PBEsol predicts that Co3In2P2 [R-3m] has an E_f of -0.2 eV/atom.
GFN1-xTB (tight binding) gives L12 trinickel silicide (under biaxial strain of +2% in the (001) plane) a lowest zone-centre optic mode frequency (negative when imaginary) of -74.18 1/cm.
PBEsol gives Hf2Zr2NbN5 [Cm] an average Zr-site bond length (6 nearest neighbors) of 2.259 Å.
SevenNet-l3i5 (machine-learned potential) predicts that Co2Ag2AlBi [P3m1] has a bulk modulus B of 73 GPa.
LAK gives Mo3Ni3Ge2Si [P-6] an electronic density of states near the Fermi level (within about 0.2 eV) of 0.753 states/eV per atom.
PBE predicts that Tb4CoCd [F-43m] has an E_f of -0.2 eV/atom.
LDA gives Sc2PbSnO6 [P4/mmm] (remark: doubtful) an electronic density of states near the Fermi level (within about 0.2 eV) of 0.711 states/eV per atom.
PBEsol predicts that Cs4GaVAs4 [I222] (under biaxial strain of -3.6% in the (010) plane) has a highest spin moment of any atom of 0.000 μ_B, an energy relative to the unstrained structure of 11.22 meV atom⁻¹ and a mean in-plane stress σ_∥ (positive = tensile) of -1.438 GPa.
PBEsol predicts that LaYAl2O6 [I-42m] (under biaxial strain of +2% in the (100) plane) has an average volume per atom of 11 Å³/atom.
HSE06 predicts that a sheet of ordered Ge0.5Sn0.5Se2 (remark: doubtful: the step to a band edge, which was taken from another method's bands, may not hold here) has a calculated lowest direct band-gap energy E_dir of 0.996 eV.
MEAM (force field) gives CoAl3 [P4/mmm] (+2.4% biaxial strain parallel to (001), zero out-of-plane strain) a lowest zone-centre optic mode frequency (negative when imaginary) of 117.5 1/cm.
MACE-MPA-0 (machine-learned potential) gives Ni3Au3Sn2 [R-3m] (+3% biaxial strain in the (10-10) plane) an energy relative to the unstrained structure of 8.254 meV atom⁻¹ and a mean in-plane stress σ_∥ (positive = tensile) of 2.721 GPa.